When Cr3Si-type SnMo3 (biaxially strained by -1% in the (001) plane) is calculated with DFT-LDA, the density of electronic states g(E) within roughly 0.2 eV on either side of the Fermi level is 0.604 states/eV per atom.
We ran DFT-LDA on TaRh2Cu (space group Pmmm) and found that its density of electronic states g(E) within roughly 0.2 eV on either side of the Fermi level is 0.385 states/eV per atom and its Fermi velocity averaged over the Fermi surface is 3.119 10⁵ m/s.
We ran r²SCAN+SOC on SnIrCa (space group P4/nmm) (at 6 gigapascals) and found that its density of electronic states g(E) within roughly 0.2 eV on either side of the Fermi level is 0.454 states/eV per atom.
When CuIr3 (space group Pmmm) is calculated with DFT (PBEsol), the density of electronic states g(E) within roughly 0.2 eV on either side of the Fermi level is 0.920 states/eV per atom, the Fermi velocity averaged over the Fermi surface is 3.968 10⁵ m/s, the Hill-averaged shear modulus GH is 155.1 GPa, the Young's modulus E in the Hill approximation is 401.9 GPa, the Drude plasma energy ħω_p averaged over directions is 6.267 eV and the ⟨ρλ⟩ (orientational average) is 6.608 10⁻¹⁶ Ω m².